Computed values

| Formula | Symmetry | System | Method | Remark | Result |
|---|---|---|---|---|---|
| PrOF | P4/nmm, No. 129 | - | DFT-PBEsol | - | mean density of states in a window of roughly ±0.2 eV centred on EF 2.227 states/eV per atom; spin polarization P close to the Fermi level 99.42 %; maximum local spin moment 1.844 Bohr magnetons |
| Heusler ScPd₂Sn | - | - | AM05 | - | mean density of states in a window of roughly ±0.2 eV centred on EF 0.471 states/eV per atom; mean Fermi velocity ⟨vF⟩ 4.971 10⁵ m/s |
| NbRu₂Ge | Fm3̄m, No. 225 | fixed HfRu₂Ge cell | r2SCAN+SOC | - | mean density of states in a window of roughly ±0.2 eV centred on EF 1.479 states/eV per atom; mean Fermi velocity ⟨vF⟩ 1.722 10⁵ m/s |
| TiV₂Ga₄ | I4/mmm, No. 139 | - | r2SCAN+SOC | - | mean density of states in a window of roughly ±0.2 eV centred on EF 0.374 states/eV per atom |
| TaMo3Ni2 | Fmm2 | - | DFT (LDA) | - | mean density of states in a window of roughly ±0.2 eV centred on EF 0.998 states/eV per atom |
| In₂GaTe₃ | P3̄m1, No. 164 | (0001) biaxial strain, ε∥ = +2%, ε⊥ = 0 | optB86b-vdW | - | mean density of states in a window of roughly ±0.2 eV centred on EF 0.413 states/eV per atom |
| Ca2CuB | R3m | - | DFT-HSE06 | - | mean density of states in a window of roughly ±0.2 eV centred on EF 0.542 states/eV per atom |
| Ti6Ga2C | P4/mmm | - | DFT-r2SCAN | - | mean density of states in a window of roughly ±0.2 eV centred on EF 0.944 states/eV per atom |
| permingeatite (Cu₃SbSe₄) | - | - | DFT-HSE06 | - | mean density of states in a window of roughly ±0.2 eV centred on EF 0.059 states/eV per atom |
| Ca₆PtAg | Amm2, No. 38 | - | TM | - | mean density of states in a window of roughly ±0.2 eV centred on EF 0.772 states/eV per atom |
| TaAlC2 | P4/mmm | - | DFT-PBEsol | - | mean density of states in a window of roughly ±0.2 eV centred on EF 0.226 states/eV per atom; mean Fermi velocity ⟨vF⟩ 5.098 10⁵ m/s; Hill-averaged shear modulus GH 178.1 GPa; isotropic Young's modulus in the Voigt–Reuss–Hill (VRH) scheme 438.6 GPa; elastic stiffness constant C11 530.6 GPa; elastic stiffness constant C12 176.6 GPa |
| Ti₂Cd | I4/mmm, No. 139 | - | r2SCAN+rVV10 | - | mean density of states in a window of roughly ±0.2 eV centred on EF 0.560 states/eV per atom; mean Fermi velocity ⟨vF⟩ 2.994 10⁵ m/s |
| InGa₂AsSb₂ | P3m1, No. 156 | (0001) biaxial strain, ε∥ = -3.6%, ε⊥ = 0 | DFT-HSE06 | - | mean density of states in a window of roughly ±0.2 eV centred on EF 0.037 states/eV per atom |
| AgHfPd | P4/nmm | - | r2SCAN+SOC | doubtful: the average over energy may be far from the value at the Fermi level itself, and can even change the other way | mean density of states in a window of roughly ±0.2 eV centred on EF 0.576 states/eV per atom |
| Hf₂ZrTiN₄ | P6̄m2, No. 187 | - | DFT-HSE06 | - | mean density of states in a window of roughly ±0.2 eV centred on EF 0.225 states/eV per atom |
| Sn₅Si₂C | P3m1, No. 156 | - | mBEEF | - | mean density of states in a window of roughly ±0.2 eV centred on EF 0.157 states/eV per atom |
| Ba₂SrCaAu | P4/mmm, No. 123 | - | DFT-r2SCAN | - | mean density of states in a window of roughly ±0.2 eV centred on EF 0.847 states/eV per atom; ħω_p (directional average) 2.401 eV; ħω_p,ab 2.446 eV; unscreened plasma frequency along c 2.306 eV; direction-averaged ρλ 35.91 10⁻¹⁶ Ω m²; ρ0λ within the basal plane 35.60 10⁻¹⁶ Ω m² |
| B19 WIr | Pmma, No. 51 | (010)-plane biaxial strain: -0.75% | vdW-DF2 | - | mean density of states in a window of roughly ±0.2 eV centred on EF 0.699 states/eV per atom; mean Fermi velocity ⟨vF⟩ 5.338 10⁵ m/s; energy relative to the unstrained structure 3.495 meV atom⁻¹; average in-plane stress (σxx + σyy)/2 (tensile > 0) -4.610 GPa |
| Ru₂Ga₃ | I4/mmm, No. 139 | - | PBEsol+SOC | - | mean density of states in a window of roughly ±0.2 eV centred on EF 0.463 states/eV per atom |
| V₂CuSi | P4/mmm, No. 123 | fixed V₂CuAl cell | rMS-RPBEl | - | mean density of states in a window of roughly ±0.2 eV centred on EF 0.519 states/eV per atom |
| Ag2CoAl3 | P4/mmm | on the lattice of Ir2CoAl3 | DFT-HSE06 | - | mean density of states in a window of roughly ±0.2 eV centred on EF 0.258 states/eV per atom |
| AlB2-type zirconium diboride | - | - | DFT (LDA) | - | mean density of states in a window of roughly ±0.2 eV centred on EF 0.103 states/eV per atom |
| B₅N₃As₂ | Imm2, No. 44 | fixed B₅N₃P₂ cell | TASK | - | mean density of states in a window of roughly ±0.2 eV centred on EF 0.029 states/eV per atom |
| NbW | Cmmm, No. 65 | at a pressure of 2.5 GPa | DFT-PBEsol | - | mean density of states in a window of roughly ±0.2 eV centred on EF 0.595 states/eV per atom; mean Fermi velocity ⟨vF⟩ 7.822 10⁵ m/s; ħω_p (directional average) 8.260 eV; direction-averaged ρλ 6.664 10⁻¹⁶ Ω m² |